Calculated properties

crystal	case	functional	remark	result
dissociation of adsorbed CHNHC into adsorbed CNHC and H on Ni(111)	-	harmonic transition-state theory on r2SCAN+rVV10//rev-vdW-DF2	the same calculation in rev-vdW-DF2 missed its lab check on barriers	log10 of the forward rate constant in s⁻¹ (200 °C) 4.4; log10 of the forward rate constant in s⁻¹ (300 °C) 5.9; log10 of the forward rate constant in s⁻¹ (400 °C) 7.0; log10 of the backward rate constant in s⁻¹ (300 °C, per site at unit coverages) 6.7
Mo(PF2)(PF3)* dissociation into Mo(PF3)* and PF2* on Mo(110)	-	harmonic transition-state theory on optB88-vdW//rev-vdW-DF2	the same calculation in rev-vdW-DF2 missed its lab check on barriers	log10 of the forward rate constant in s⁻¹ (200 °C) 10.5; log10 of the forward rate constant in s⁻¹ (300 °C) 10.9; log10 of the forward rate constant in s⁻¹ (400 °C) 11.2; log10 of the backward rate constant in s⁻¹ (300 °C, per site at unit coverages) 11.2
elementary step Mo(PF3)5* → Mo(PF3)4* + PF3* over the Si termination of hexagonal MoSi2(10-11)	-	harmonic transition-state theory on optB88-vdW//rev-vdW-DF2	the same calculation in rev-vdW-DF2 missed its lab check on barriers	log10 of the forward rate constant in s⁻¹ (200 °C) 6.0; log10 of the forward rate constant in s⁻¹ (300 °C) 7.3; log10 of the forward rate constant in s⁻¹ (400 °C) 8.3; log10 of the backward rate constant in s⁻¹ (300 °C, per site at unit coverages) 3.9
dissociation of adsorbed RuH(PF2)2(PF3) into adsorbed Ru(PF2)2(PF3) and H on Ru(0001)	-	harmonic transition-state theory on RPBE//rev-vdW-DF2	-	log10 of the forward rate constant in s⁻¹ (200 °C) 11.1; log10 of the forward rate constant in s⁻¹ (300 °C) 11.4; log10 of the forward rate constant in s⁻¹ (400 °C) 11.7
dissociation of adsorbed CH3CO into adsorbed CH2CO and H on Co(0001)	-	harmonic transition-state theory on optB88-vdW//rev-vdW-DF2	the same calculation in rev-vdW-DF2 missed its lab check on barriers	log10 of the forward rate constant in s⁻¹ (200 °C) 5.7; log10 of the forward rate constant in s⁻¹ (300 °C) 6.9; log10 of the forward rate constant in s⁻¹ (400 °C) 7.7; log10 of the backward rate constant in s⁻¹ (300 °C, per site at unit coverages) 8.2
the reaction H2* + Cl* → HCl* + H* on Si-terminated IrSi(011) (axes b < a < c)	-	harmonic transition-state theory on RPBE//rev-vdW-DF2	-	log10 of the forward rate constant in s⁻¹ (200 °C, per site at unit coverages) -0.8; log10 of the forward rate constant in s⁻¹ (300 °C, per site at unit coverages) 1.0; log10 of the forward rate constant in s⁻¹ (400 °C, per site at unit coverages) 2.2; log10 of the backward rate constant in s⁻¹ (300 °C, per site at unit coverages) 10.2
reaction Mo(N(CH3)2)(NH2)* → Mo(HN(CH3)2)(NH)* on Mo/N-terminated β-Mo2N(001)	-	harmonic transition-state theory on rev-vdW-DF2	this method missed its lab check on barriers	log10 of the forward rate constant in s⁻¹ (200 °C) -6.3; log10 of the forward rate constant in s⁻¹ (300 °C) -2.7; log10 of the forward rate constant in s⁻¹ (400 °C) -0.2; log10 of the backward rate constant in s⁻¹ (300 °C) 4.2
reaction Ru(Me-amd)* → Ru* + Me-amd* on Al-terminated RuAl(100)	Me-amd: N,N'-dimethylacetamidinate	harmonic transition-state theory on rev-vdW-DF2	this method missed its lab check on barriers	log10 of the forward rate constant in s⁻¹ (200 °C) 7.3; log10 of the forward rate constant in s⁻¹ (300 °C) 8.1; log10 of the forward rate constant in s⁻¹ (400 °C) 8.6; log10 of the backward rate constant in s⁻¹ (300 °C, per site at unit coverages) 1.0